hexagonal Al$_{3}$AuGe$_{2}$In$_{3}$ [#189], (10$\bar{1}$0)-plane biaxial strain: -2.4% by r2SCAN (remark: doubtful) → energy difference ΔE with respect to the unstrained lattice 5.722 meV/atom